triclinic NbSn2S5Se (P1, #1) / optB88-vdW / electronic density of states near the Fermi level (within about 0.4 eV): 0.266 states/eV per atom
monoclinic TiSn3S4Te4 (Cm, #8), neutral missing sulfur atom (site 3 of 3), 24-site supercell / r2SCAN / mean radial displacement of the defect's first coordination shell (positive outward): 0.012 Å
TaNb2MoCo8 (Cm) / r2SCAN / electronic density of states near the Fermi level (within about 0.4 eV): 1.032 states/eV per atom / spin polarization near E_F: -9.15 % / largest atomic spin magnetic moment: 1.735 μB
cubic Cs2MnCl6 (Fm-3m, #225), (110)-oriented surface, 7.2 Å slab / r2SCAN / CBM depth below vacuum: 5.44 eV
tetragonal La2RuAgC (P4/mmm, #123), neutral lanthanum interstitial, 30-site supercell / SCAN+rVV10 / electronic density of states near the Fermi level (within about 0.4 eV): 0.567 states/eV per atom
RbNaTlBi, (11-20) slab, around 11 Å in thickness, indices relative to the ordered structure's axes, outermost Na exchanged for K / PBEsol / CBM depth below vacuum: 1.88 eV
monoclinic BaFeNiP2 (C2, #5), neutral missing iron atom, 30-site supercell / r2SCAN / mean radial displacement of the defect's first coordination shell (positive outward): -0.059 Å / displacement d_max of the most displaced host atom: 0.127 Å
monoclinic Ba2Zn2Al (C2/m, #12), (010)-oriented surface, 4.9 Å slab / r2SCAN+SOC / electronic density of states near the Fermi level (within about 0.2 eV): 0.765 states/eV per atom
monoclinic Au8Sn2SiGeSb4 (C2/m, #12) / HSE06 / calculated VBM–CBM gap: 0.00 eV
orthorhombic InGaAl3P5 (Imm2, #44), (100)-oriented surface, 5.9 Å slab / PBEsol / surface formation energy: 0.96 J m⁻²
ZrTiMo2C4 (C2/m), (010) surface, 7.7 Å film / v2-sregTM / electronic density of states near the Fermi level (within about 0.2 eV): 0.534 states/eV per atom
CrTi3C2N2 (P4mm), neutral N vacancy (next to 4 Cr and 2 Ti), 32-atom cell, from the pure elements / PBEsol / defect formation enthalpy ΔH_f: 1.52 eV
trigonal NiCu2 (P-3m1, #164) / PET-OMat-S (machine-learned potential) / enthalpy of formation: 0.00 eV/atom
C14 Laves phase TaCo2, molybdenum incorporated on the tantalum sublattice, 1-in-12 replacement / r2SCAN / electronic density of states near the Fermi level (within about 0.4 eV): 1.177 states/eV per atom / spin polarization near E_F: -16.80 % / M_tot per cell: 39.06 μB / largest atomic spin magnetic moment: 1.712 μB
CaSnSe2 (P4/mmm) / vdW-DF3-opt2 (remark: doubtful) / mixing energy relative to SnSe and CaSe in the Fm-3m structure: 1.576 meV atom⁻¹
orthorhombic W3MoS6Se2 (Imm2, #44), chlorine incorporated on the selenium sublattice, 1-in-4 replacement / r2SCAN+rVV10 / substitutional energy: 0.91 eV
cubic Sr2NiSbO6 (Fm-3m, #225) / TM / enthalpy of formation: -2.09 eV/atom
tetragonal RuCoNi (I4mm, #107), (100)-oriented surface, 10.2 Å slab / LDA / electron work function: 4.64 eV
tetragonal Cs2IBr3F2 (I4mm, #107) / HSE06 / V/N: 36.4 Å³ per atom
IrRhCuSi (F-43m), Pd substituting for Cu, 1 in 8 / vdW-DF-cx / electronic density of states near the Fermi level (within about 0.4 eV): 0.519 states/eV per atom
Rh2NiSn (Fm-3m), (110) surface, 4.3 Å film / PBEsol+DMFT / highest long-lived on-site d-electron moment in the paramagnetic (PM) phase: 0.546 μB / maximum equal-time d-shell moment: 1.203 μB / quasiparticle mass enhancement factor m*/m_b: 1.851
Zr4BTe4 (C2/m), (010) surface, 3.7 Å film / r2SCAN / electronic density of states near the Fermi level (within about 0.2 eV): 0.576 states/eV per atom
rhombohedral Co3AgPd2Sb6 (R-3, #148) / optB86b-vdW (remark: doubtful: it includes the strain energy of another functional's geometry) / mixing energy relative to CoPdSb2 and CoAgSb2 in the P-3m1 structure: 6.790 meV atom⁻¹
tetragonal Co3RuNi2Ga6 (I4mm, #107) / r2SCAN / magnetic moment per atom: 0.07 μB/atom